PBEsol gives a neutral nitrogen vacancy (site 2 of 2) in Ga<sub>4</sub>N<sub>3</sub>P in I-42m (cell size N<sub>atoms</sub> = 32) (remark: doubtful: the moment doesn't fit the electron count, so bands are partly filled on this k-mesh) a net spin magnetization integrated over the cell of 0.554 μ_B and a largest atomic spin magnetic moment of 0.041 μ_B.
rVV10 predicts that Se substituting for Cl in ZrCl2I2 in P2/c (1 in 12) has a net spin magnetization integrated over the cell of 1 μ_B and a largest atomic spin magnetic moment of 0.362 μ_B.
r2SCAN gives a neutral O interstitial in AcGaF6 in R-3m (24-atom cell) a net spin magnetization integrated over the cell of 2 μ_B and a largest atomic spin magnetic moment of 1.566 μ_B.
LDA predicts that Bi substituting for Sn in MgGa2SnN4 in I-42m (1 in 4) (remark: doubtful) has a net spin magnetization integrated over the cell of 0.092 μ_B and a largest atomic spin magnetic moment of 0.013 μ_B.
WC gives neutral lithium at an interstitial site in TlGeVCl<sub>6</sub> in P312 (cell size N<sub>atoms</sub> = 27) a net spin magnetization integrated over the cell of 7 μ_B and a largest atomic spin magnetic moment of 2.199 μ_B.
r2SCAN+rVV10 gives bismuth on the calcium site in scheelite calcium wolframate (1 of 8 replaced) a net spin magnetization integrated over the cell of 1 μ_B and a largest atomic spin magnetic moment of 0.178 μ_B.
r2SCAN gives a neutral vanadium vacancy in tantalum vanadium oxide TaVO<sub>5</sub> in P4/nmm (cell size N<sub>atoms</sub> = 28) a net spin magnetization integrated over the cell of 5 μ_B and a largest atomic spin magnetic moment of 0.964 μ_B.
PBEsol gives phosphorus on the oxygen site (site 4 of 5) in Na<sub>2</sub>H<sub>4</sub>NiSe<sub>2</sub>O<sub>10</sub> in P-1 (1 of 20 replaced) a net spin magnetization integrated over the cell of 5 μ_B and a largest atomic spin magnetic moment of 1.603 μ_B.
HSE06 gives a neutral Be vacancy in BeZn3S2Se2 in Cmm2 (32-atom cell) (remark: doubtful) a net spin magnetization integrated over the cell of 0.250 μ_B and a largest atomic spin magnetic moment of 0.035 μ_B.
mBEEF predicts that Re substituting for Ga in spinel ZnGa2O4 in Fd-3m (6.25% Re) has a net spin magnetization integrated over the cell of 2.073 μ_B and a largest atomic spin magnetic moment of 1.804 μ_B.
WC gives neutral interstitial magnesium in MgInBi intermetallic in F-43m (cell size N<sub>atoms</sub> = 24) (remark: doubtful) a net spin magnetization integrated over the cell of 0.380 μ_B and a largest atomic spin magnetic moment of 0.012 μ_B.
rVV10 gives molybdenum on the rhenium site (7-fold site) in trirhenium nonaiodide (ReI<sub>3</sub>) in P2<sub>1</sub>/m (1 of 6 replaced) a net spin magnetization integrated over the cell of 0.999 μ_B and a largest atomic spin magnetic moment of 0.274 μ_B.
r2SCAN+D3(BJ) gives silver on the magnesium site in anhydrous magnesium sulfate (MgSO<sub>4</sub>) in Pmn2<sub>1</sub> (1 of 4 replaced) a net spin magnetization integrated over the cell of 1 μ_B and a largest atomic spin magnetic moment of 0.511 μ_B.
r2SCAN predicts that ruthenium on the iron site in FeRh<sub>2</sub>Pt<sub>9</sub> intermetallic in P4/mmm (1 of 4 replaced) (remark: doubtful) has a net spin magnetization integrated over the cell of 28.54 μ_B.
rVV10 gives Cr substituting for Hg in cinnabar (HgS) in P3221 (1 in 12) a net spin magnetization integrated over the cell of 3.93 μ_B and a largest atomic spin magnetic moment of 3.274 μ_B.
HSE06+D3(BJ) gives neutral interstitial hafnium in Hf<sub>4</sub>ZrS<sub>9</sub>Se in P3m1 (cell size N<sub>atoms</sub> = 60) (remark: doubtful) a net spin magnetization integrated over the cell of 0.500 μ_B and a largest atomic spin magnetic moment of 0.042 μ_B.
r2SCAN gives a neutral chromium antisite on the manganese site in manganese chromium selenide MnCr<sub>2</sub>Se<sub>4</sub> in Fd-3m (cell size N<sub>atoms</sub> = 28) a net spin magnetization integrated over the cell of 43 μ_B and a largest atomic spin magnetic moment of 4.322 μ_B.
r2SCAN+rVV10 predicts that a neutral mercury antisite on the manganese site in mercury manganese oxide HgMnO<sub>3</sub> in R-3 (cell size N<sub>atoms</sub> = 40) has a net spin magnetization integrated over the cell of 1 μ_B and a largest atomic spin magnetic moment of 2.582 μ_B.
r2SCAN gives Se substituting for O (site 2 of 2) in a sheet of Co2TeO3Cl2 (1 in 12) a net spin magnetization integrated over the cell of 24 μ_B and a largest atomic spin magnetic moment of 2.638 μ_B.
PBEsol+SOC predicts that silver on the magnesium site in post-perovskite magnesium metasilicate (1 of 12 replaced) has a net spin magnetization integrated over the cell of 0.995 μ_B, a largest atomic spin magnetic moment of 0.408 μ_B and a maximum absolute site-resolved orbital moment m<sub>orb</sub> of 0.064 μ_B.
r2SCAN+rVV10 predicts that Na8SbSe7 in P-6m2 (close pair) has a net spin magnetization integrated over the cell of 2 μ_B and a largest atomic spin magnetic moment of 0.355 μ_B.
TPSS gives a neutral Sr vacancy in BaSr2Ti3O9 in P4/mmm (30-atom cell) a net spin magnetization integrated over the cell of 1.927 μ_B and a largest atomic spin magnetic moment of 0.154 μ_B.
PBEsol gives N substituting for O (4-fold site) in Co4B6O13 in I-43m (1 in 26) (remark: not the ground state; doubtful: the moment doesn't fit the electron count, so bands are partly filled on this k-mesh) a net spin magnetization integrated over the cell of 23.24 μ_B and a largest atomic spin magnetic moment of 2.456 μ_B.
MGGAC gives a neutral Ga vacancy in InGa2Al5N8 in P-4m2 (32-atom cell) a net spin magnetization integrated over the cell of 2.995 μ_B and a largest atomic spin magnetic moment of 0.539 μ_B.
r2SCAN gives arsenic on the tellurium site (next to 4 Cd) in Mg<sub>3</sub>Cd<sub>3</sub>Se<sub>4</sub>Te<sub>2</sub> in P3m1 (1 of 8 replaced) (remark: doubtful: the moment doesn't fit the electron count, so bands are partly filled on this k-mesh) a net spin magnetization integrated over the cell of 0.556 μ_B and a largest atomic spin magnetic moment of 0.170 μ_B.
r2SCAN predicts that silicon on the phosphorus site in KMoPO<sub>5</sub>Cl in P4/nmm (1 of 4 replaced) has a net spin magnetization integrated over the cell of 3 μ_B.
vdW-DF-cx predicts that gallium on the nickel site in sodium nickel oxide Na<sub>2</sub>NiO<sub>2</sub> in Cmc2<sub>1</sub> (1 of 6 replaced) has a net spin magnetization integrated over the cell of 1 μ_B and a largest atomic spin magnetic moment of 0.342 μ_B.
PBEsol predicts that manganese on the silicon site in chalcopyrite cadmium silicon diarsenide in I-42d (25% Mn-doped) has a net spin magnetization integrated over the cell of 3 μ_B and a largest atomic spin magnetic moment of 3.000 μ_B.
GAM gives a neutral chlorine vacancy (5-fold site) in CsKCl<sub>2</sub>F<sub>2</sub> in I4mm (cell size N<sub>atoms</sub> = 30) a net spin magnetization integrated over the cell of 1.002 μ_B and a largest atomic spin magnetic moment of 0.513 μ_B.
LDA predicts that cadmium on the indium site in yttrium scandium indium nitride YSc<sub>2</sub>InN<sub>4</sub> in Cmmm (1 of 6 replaced) has a net spin magnetization integrated over the cell of 1 μ_B and a largest atomic spin magnetic moment of 0.154 μ_B.
PBEsol predicts that a neutral scandium vacancy (site 3 of 4) in scandium aluminum nitride Sc<sub>5</sub>Al<sub>3</sub>N<sub>8</sub> in P4mm (cell size N<sub>atoms</sub> = 32) (remark: doubtful) has a net spin magnetization integrated over the cell of 0.111 μ_B and a largest atomic spin magnetic moment of 0.069 μ_B.
DD-RSH-CAM gives a neutral magnesium vacancy (next to 1 As and 3 P) in CaMg<sub>2</sub>PAs in P3m1 (cell size N<sub>atoms</sub> = 30) (remark: doubtful) a net spin magnetization integrated over the cell of 0.500 μ_B and a largest atomic spin magnetic moment of 0.071 μ_B.